[ReO₃(C₂H₄NO₂)(H₂O)] dissolved in water, distorted octahedral, singlet, ligand bound by 1 amine N and 1 carboxyl O; ligand, in any protonation state: glycinate | ωB97M-V/SMD//B3LYP-D4 with no outer waters | WBI of the Re–O bond to the ligand's carboxyl group 0.42 | WBI of the Re–N bond to the ligand's amino group 0.33 | WBI_min(Re–O_oxo) 1.51 | highest Wiberg bond index between rhenium and an oxo oxygen 1.59 | Re–O(water) Wiberg bond order 0.19